Within DFT (r2SCAN), ZrMn6GaPb5 in P-6m2 (remark: not the ground state) is found to have a volume of 21 Å³/atom.
Fe4InGaN2 in P-6m2 was studied in hybrid DFT (HSE06) (remark: doubtful), where its volume equals 13 Å³/atom.
WMoP2Sb2 in Cm was studied in DFT-PBEsol, where its volume equals 18 Å³/atom.
Within DFT (r2SCAN), CaAuGa6 in P4/mmm (-3% (001) biaxial strain) is found to have a volume of 19 Å³/atom.
Within SevenNet-l3i5 (machine-learned potential), CuAuSn in I4/mmm (+1.2% [100] uniaxial strain) is found to have a volume of 19 Å³/atom.
Within DFT-PBEsol, KLuTe2 in P63/mmc is found to have a volume of 33 Å³/atom.
Ge4Si7C in Pm was studied in GFN1-xTB (tight binding), where its volume equals 21 Å³/atom.
Sn2Hg2SeTe3 in R-3m was studied in DFT (r2SCAN), where its volume equals 29 Å³/atom.